DFT results

Within DFT (PBEsol), a foreign Pt atom on the (111) crystal face of copper in Fm-3m (unreconstructed stepped (557) surface with 12.4 Å wide terraces and close-packed A-type steps ({100}-type microfacets), one Pt every 7.6 Å along the step direction) (remark: the same calculation in r2SCAN+rVV10 missed its lab check) is found to have a binding energy to the step (from its best terrace site to its best step site, positive if it gathers at steps) of 0.06 eV, a change in the step energy per length (on moving the Pt from the terrace to the step) of -7 meV/Å, a log10 of the ratio of its best step site's occupancy to its best terrace site's (dilute Boltzmann estimate at 25 °C) of 0.9, a log10 of the ratio of its best step site's occupancy to its best terrace site's (dilute Boltzmann estimate at 200 °C) of 0.6 and a log10 of the ratio of its best step site's occupancy to its best terrace site's (dilute Boltzmann estimate at 400 °C) of 0.4.